Computed values

crystal	space group	case	functional	remark	result
atomic I adsorbed on Al-terminated θ-CuAl2(001) precovered with 10.9 F per nm²	-	simulation cell of 1.46 nm² in the surface plane	rev-vdW-DF2	the surface itself rearranges; the layer has a lower arrangement that the search missed; the search may have missed a lower arrangement of the layer; may include a further rebuilding of the surface	shortest interfacial I–Al bond, adsorbate I to surface Al 2.58 angstrom
a-InGaZnO (In:Ga:Zn = 3:2:1)	-	H atom (neighbours In at 1.81 Å (which has 4 O), Zn at 1.92 Å (4 O); nearest O at 2.49 and 2.74 Å; H at 2.24 Å) at an O vacancy holding two H (charge 0; as two H on metals; the missing O was bonded to 2 In, 1 Ga and 1 Zn; nearest metals Zn at 1.9 Å, Ga at 2.1 Å, In at 2.5 Å, In at 3.1 Å and In at 3.6 Å)	HSE06 on r2SCAN geometries	such values missed their lab check, which had only other elements; a learned potential made the glass	C_Q (e²qQ/h) of ²H 0.066 MHz; electric field gradient asymmetry parameter 0.05
the reaction SiI2N(C(CH3)(NCH3))(CH3)* → SiIN(C(CH3)(NCH3))(CH3)* + I* on Si-terminated MnP-type RhSi(011) (axes b < a < c)	-	-	rev-vdW-DF2	the saddle has no imaginary mode on a rigid slab	dTS(Si-I), breaking bond 3.09 angstrom; net atomic Bader charges summed over the adsorbate in the transition state -0.20 e; ZPE correction to Ea,fwd 0.00 eV
e + IrO2 → O + IrO+ + 2e (dissociative ionization, gas phase)	-	-	r2SCAN-D4//ωB97X-D3(BJ)	not checked against measurements; includes a large, rough spin-orbit shift	thermochemical threshold Eth(0 K) 14.92 eV
wurtzite GaN alloyed with Y at 33.3% of the cation sites	-	(0001)-oriented film at -1% biaxial strain, single Ga32Y16N48 special quasirandom structure	LDA	not checked against measurements	static dielectric constant perpendicular to c at fixed strain 11.75; εzz (static, z ∥ c) at constant strain 14.54
a-InGaZnO (In:Ga:Zn = 2:1:1)	-	O atom (bonded to 3 In and 1 Zn; 3.66 Å from the defect) at an O vacancy holding one H (charge -1; as H on metal; the missing O was bonded to 2 In and 1 Ga; nearest metals Ga at 1.5 Å, In at 1.7 Å, In at 2.3 Å, Ga at 3.8 Å and In at 3.9 Å)	HSE06 on r2SCAN geometries	such values missed their lab check; a learned potential made the glass; metals trap two of the electrons, and in HSE06 such forms are almost never as stable as charge +1; the sign means little, as η is near 1	¹⁷O quadrupole coupling C_Q (eQV_zz/h) -3.11 MHz
clean NiSi(010) surface (indexed in Pnma with b as the shortest axis)	-	surface Ni atom (bonded to 4 Si, and to C of the adsorbate; 0.3 Å above the adsorbate-free surface's top heavy atom) beside reacted Cr(CO)6 (split into C5CrO5 (on Ni and Si) and CO (on Ni)), surface concentration Γ = 0.89 nm⁻²	RPBE ΔSCF on r2SCAN+rVV10 geometries	its lab check passed, but had no case like this; the thin slab distorts; the surface is metastable, as it has a lower form; its calibration, in a metal, may not carry over; other products may be lower	Ni 2p3/2 core-electron binding energy (CEBE) from EF on a scale anchored to one measured line 853.29 eV
single-silanol-terminated (101) surface of α-cristobalite SiO2 with a hydroxyl density of 4.9 nm⁻²	-	etch step (*O)SiF3 + HF(g) → *OH + SiF4(g) (HF breaking the last Si-O back bond), periodic slab with a lateral area of 1.63 nm²	HSE06-D3(BJ)//r2SCAN+rVV10	not checked against measurements	E_ads = E(surface + reactant) − E(surface) − E(reactant) -0.55 eV; overall reaction energy (isolated reactants to isolated products) 0.06 eV; ΔE_rxn from isolated reactants to adsorbed products (before desorption) -0.27 eV; desorption energy E_des of the volatile product 0.33 eV
ZnMe2 adsorbed on bare Co(0001)	-	coverage 1.19 per nm², reacted: split into ZnCH3 (on Co) and CH3 (on Co), 1 Zn-C bond opened	vdW-DF2	the same calculation in r2SCAN+rVV10 missed its lab check; other products may be lower	energy change on reactive adsorption of the gas-phase molecule (negative if exothermic) -0.88 eV
Ru(0001), with a full layer of H in fcc hollows	-	O atom (bonded to C) of intact adsorbed CO, coverage 0.99 per nm²	r2SCAN ΔSCF on r2SCAN+rVV10 geometries	-	O 1s core-electron binding energy (CEBE) from EF on a scale anchored to one measured line 532.40 eV
otherwise hydrogen-covered GaN (0001) face with a single Sc atom incorporated at the closest equivalent outermost-layer site not directly bonded to the reaction center	-	reaction NH3(g) + CH3* → NH2* + CH4(g) (exchange with a surface group; the molecule's H atom bonds to the surface group's C atom, and the rest of the molecule stays on the surface) at a surface Ga atom, 0.75 ML H coverage, H on an adjacent Ga, 1.05 nm² surface cell	HSE06-D3(BJ)//r2SCAN+rVV10	not checked against measurements; the surface rearranged as it relaxed	adsorption energy before reaction, E(adsorbed) − E(separated) -1.17 eV; reaction energy ΔE, separated reactants → separated products 0.18 eV; energy of reaction from isolated reactants to adsorbed products, before any product desorbs 0.27 eV
Pd_4 supported on single-layer h-BN	-	minimum-energy configuration found, non-reacted with the surface	HSE06+D3(BJ)//r2SCAN+rVV10	the same calculation in r2SCAN+rVV10 missed its lab check	energy gain per atom on clustering of isolated adatoms (positive if clustering is favorable) 0.77 eV; E_bind per atom, free-atom reference (positive = stable) 1.74 eV; binding energy relative to separate adsorbed clusters of 2 and 2 atoms (positive if bound) 2.38 eV
OH-terminated amorphous Al2O3 (7.2 OH nm⁻²)	-	WCl5 adsorbed on a full inhibitor layer of bis(dimethylamino)dimethylsilane (bound by SiMe2(NMe2)2 + H* → SiC4H12N* + C2H7N; 1.8 per nm²), 1.11 nm² supercell, gas pressure 10 Pa	transition-state theory on r2SCAN+rVV10	not checked against measurements; it binds more strongly between the inhibitors; one patch of a glass that a learned potential made; rates may be too high at low temperature; the slab has a lower form; with estimated vibrations	log10 of the equilibrium fractional coverage by the intact molecule at 400 °C, ignoring reactions -8.2
O2 adsorbed on bare Ta(110)	-	coverage 0.81 per nm², reacted: split into 2 × O (on Ta), 1 O-O bond opened	RPBE	the same calculation in r2SCAN+rVV10 missed its lab check	energy change on reactive adsorption of the gas-phase molecule (negative if exothermic) -9.37 eV
Si substituting for Mo at the coincidence interface of tetragonal MoSi2(110) with Ru(0001)	-	one antisite atom per 1.24 nm², matched at 7:19 surface cells, rotated by 4.2°, Ru strained by 1.6% and 1.3%	r²SCAN	this method missed its lab check; an idealized interface, with no sites tried inside the Ru; a lower structure may exist; a lower, rearranged form isn't counted; the conductor would break within itself first	Rice–Wang change in ideal work of separation per antisite atom, antisite on the Ru fracture surface (negative if embrittling) -1.21 eV; change in the work of separation per area (antisite atom on the Ru fracture surface) -0.16 J/m²
polar orthorhombic ZrO2 (space group 29) with cation-site Y at 6.25% and compensating O vacancies on 1.56% of the O sublattice	-	(111)-oriented film at +2% biaxial strain, single Zr30Y2O63 special quasirandom structure, lowest unconstrained polarization-switching path found for 32 formula units	r2SCAN+rVV10	not checked against measurements	polarization switching barrier 11.6 meV per formula unit
6R-CaGe2	-	r2SCAN lattice parameters and atomic positions	r2SCAN with spin–orbit coupling	-	ballistic conductance per unit area across the (0001) plane 0.0567 ×10¹⁵ S/m²; ballistic conductance per unit area across the (10-10) plane 0.0755 ×10¹⁵ S/m²; ballistic conductance per unit area across the (11-20) plane 0.0756 ×10¹⁵ S/m²; ballistic conductance per unit area across the (10-11) plane 0.0759 ×10¹⁵ S/m²
gas-phase dissociative electron attachment e⁻ + RuMeF → RuMe⁻ + F	-	-	PBE0-D3(BJ)//ωB97X-D3(BJ)	not checked against measurements	thermochemical threshold Eth(0 K) 3.85 eV
vitreous Si2N2O	-	reaction Si-N + HF → Si-F + H-N of one molecule with one Si-N bond, single site selected for a low product, r(Si–N) = 1.76 Å, 2 O + 2 N on the attacked Si, 3 Si on the leaving N, angles to the bond 116°/130°	r2SCAN+rVV10	a learned potential made the glass	calculated zone-centre energy gap of the cell prior to the molecule's arrival 3.60 eV
a-InGaZnO (In:Ga:Zn = 5:1:3)	-	O atom (bonded to 2 In and 1 Zn at 1.91 to 2.09 Å), quenched, defect-free, sample ID 4	r2SCAN with semicore states	such values missed their lab check; a learned potential made the glass	¹⁷O quadrupole coupling C_Q (eQV_zz/h) 4.13 MHz
4H-SiC	-	V_C-Ge_Si associate, 4H polytype, charge -1, spin 1/2, on the hexagonal site of C and the hexagonal site of Si, about C1 symmetry, nucleus: C with 4 Si at 1.87 to 1.89 Å, 4.81 Å from the atom with the most spin	PBEsol on HSE06 geometries	-	A_iso(¹³C) 20.1 MHz; dipolar ¹³C hyperfine coupling constant T (A∥ = a_iso + 2T) 3.33 MHz; ∫(ρ↑ − ρ↓) dV over the atom's Voronoi cell 0.035 electrons
the gas-phase silylation SiCl4 + Si2H6 → SiH3SiCl3 + SiH3Cl	-	-	PBE0-D3(BJ)//ωB97X-D3(BJ)	not checked against measurements	ΔH_rxn at 298 K -2.3 kJ mol⁻¹
Σ33 (714)[11-2] symmetric tilt grain boundary in CsCl-type RuAl	-	-	r²SCAN	not checked against measurements	γGB 1.769 J m-2; interfacial excess volume per unit area 0.32 angstrom
a-In-Ga-O (In:Ga = 3:1) containing an O_i defect	-	site optimized at q = 0 to a peroxide unit, with In neighbors 2.23 and 2.24 Å from one O and 2.07 and 2.17 Å from the other	HISS	a learned potential made the glass; not checked against measurements, and a related check on crystals missed; a single hole may be bound too weakly; one site in one model	correlation energy U -1.19 eV
Pd3Tl2S2	R-3m	r2SCAN structure	r2SCAN with spin–orbit coupling + Boltzmann transport with a constant mean free path	the same calculation in r2SCAN missed its lab check	single-band carrier concentration at 295 K from the absolute value of the mean RH 0.885 ×10²² cm⁻³; Hall mobility per nanometre of carrier mean free path (T = 295 K) 2.51 cm²/Vs
SiFI3* on Si-terminated TiSi2(021) (C49 phase, cell with a < c < b)	-	-	r2SCAN+rVV10//rev-vdW-DF2	the same calculation in rev-vdW-DF2 missed its lab check on binding energies; some starts fell apart, so it may be short-lived	harmonic Gibbs free energy of adsorption at 10 Pa and 200 °C 0.78 eV; harmonic Gibbs free energy of adsorption at 10 Pa and 300 °C 1.05 eV; harmonic Gibbs free energy of adsorption at 10 Pa and 400 °C 1.31 eV
InGaZnO4:Ge (R3m, 11.1% substitution on the Zn site, [Ge] = 1.4×10²¹ cm⁻³)	-	Ga/Zn layer-ordered crystal, periodic neutral dopants, pristine r2SCAN cell, no SOC	LAK on r2SCAN geometries	not checked against measurements	valence-band shift ΔEv relative to the undoped crystal, aligned at the host cores -0.167 eV; spectral weight retained by the valence band edge 72 %; Ge character at the top of the valence band 0.1 %; ΔEC on doping (host-core aligned) -0.171 eV; unfolded spectral weight of the conduction band minimum 97 %; germanium character of the conduction band edge 2.3 %
a free-standing (100) film of 6 cation layers cut from polar orthorhombic (Pca21) ZrO2	-	polar axis c, 1×2 cell, bare, doped with 1 Si for Zr per 51 Å² cell, dopants in the outermost cation layer	r2SCAN+rVV10	not checked against measurements	average effective coordination number (ECN) of silicon atoms 3.9; mean silicon bond length ⟨d⟩ 1.642 angstrom; average Bader effective charge of Si 3.20 e; average bond vector change in regions remote from the dopants 0.04 angstrom
HfZrO4	Cmmm	Br on O's site, on the 4g site with 1 Hf + 2 Zr neighbours at a mean 2.10 Å	r2SCAN with HSE06 band edges + a polaron self-interaction correction	the host's gap may be too narrow; this method missed its lab check	E(+/0) - E_VBM 4.64 eV; E_CBM - E(+/0) 0.66 eV
CH3 adsorbed on Mo(110) precovered with 10.7 F per nm²	-	1.12 nm² cell	rev-vdW-DF2	the layer has a lower arrangement that the search missed	net Bader charge of the adsorbate -0.35 e; adsorbate-induced work function change -0.21 eV; highest harmonic vibrational frequency of the adsorbate 2926 cm⁻¹
the aqueous equilibrium [Ti(OH)4(H2O)2] + C6H6O3 ⇌ [Ti(C6H5O3)(OH)3(H2O)] + 2 H2O	-	ligand, in any protonation state: maltolate	r2SCAN-D4/SMD//B3LYP-D4 with no outer waters	not checked against measurements, and ωB97M-V/SMD's mean absolute error on binding constants is 8.1 log units	log_10 K (25 °C) 10.5
aqueous cleavage of the Si-O bond of Si(CH2NH2)(OH)2-OSiH3 (a cluster model of a low-k film or a silane's monolayer) by HF with H3O⁺	-	extra explicit H2O: 3, etchant: 1 mol/L, preassociated, mechanism: associative	ωB97M-V/SMD//B3LYP-D4	this method missed its lab check; the change with temperature is unreliable	Gibbs free energy of activation ΔG‡ at 80 °C for the greatest climb from the reactants or any previously reached minimum 22.9 kJ mol⁻¹; log10 of the Eyring rate constant per bond (s⁻¹) at 80 °C and 1 M preassociated etchant 9.5